HSEsol predicts that a substitutional Sc impurity at the Y site in cubic Y2O3 (global-minimum configuration found for each charge state) (remark: not checked against measurements) has a lowest principal value of the elastic dipole (positive if it expands the crystal) (charge 0) of -8.2 eV, a middle principal value of the elastic dipole (positive if it expands the crystal) (charge 0) of -8.2 eV and a highest principal value of the elastic dipole (positive if it expands the crystal) (charge 0) of -6.1 eV. optB88-vdW on rev-vdW-DF2 geometries predicts that an ordered monolayer of the phosphonic acid C11H23O3P (R-PO(OH)2 → RPO3H* + H*, R = undec-10-enyl, H* on a surface anion) on bare (101) surface of anatase TiO2 (Γ = 2.58 molecules nm⁻², 1/cell) (remark: not checked against measurements) has a reaction energy per molecule (from the uncoated surface and the gas, negative if favourable) of -3.51 eV.